Compound & Symmetry & Theory & Remark & Frequency of the lowest Γ-point optical mode (negative values denote imaginary frequencies) [cm^-1] \\
\hline
ScYAl$_2$O$_6$ & P4/mmm, tetragonal & SevenNet-l3i5 (machine-learned potential) & - & -300.5 \\
Mg$_6$S$_5$Te & P3m1, trigonal & SevenNet-l3i5 (machine-learned potential) & - & 33.93 \\
Ge4SSeTe2 & #12 & MACE-MPA-0 (machine-learned potential) & - & -80.48 \\
Cu$_3$GeTe & Pmmm, orthorhombic & PET-OMAD-S (machine-learned potential) & - & -101.2 \\
Ba$_2$BiTaO$_6$ & Amm2, orthorhombic & MACE-MPA-0 (machine-learned potential) & - & 14.58 \\
Nb$_3$MoO$_8$ & C222, orthorhombic & SevenNet-0 (machine-learned potential) & doubtful: it relaxed to a cell whose proportions differ from the given one's by over 8% & 57.73 \\
TiSiO4 & P321 & MACE-MPA-0 (machine-learned potential) & - & -49.20 \\
SiGe7 & P-43m & DFT-PBEsol & - & 70.19 \\